DFT results

Task: estimate the r²SCAN-L result for LuAlSi2 (P-3m1).
Answer: DOS near E$_F$ (about ±0.2 eV) 0.246 states/eV per atom

Q: What does TASK give for ZnCdMgSe$_3$ (P6$_3$mc)?
A: The calculated minimum direct band gap is 2.614 eV.

Task: estimate the B3LYP result for ordered BCl$_{1.5}$I$_{1.5}$ (P$\bar{6}$) (1.5 GPa).
Answer: calculated bandgap 3.82 eV

Task: estimate the r2SCAN result for SnGe$_2$STe$_2$ (P$\bar{3}$m1) (1 GPa).
Answer: unit-cell edge length a 4.152 angstrom, c 10.19 angstrom, mass density 6.014 g/cm^3, avg. NN distance r$_{NN}$ 2.887 angstrom, minimum first-shell distance around Sn 3.119 angstrom and maximum distance from Sn to its first-shell neighbors 3.119 angstrom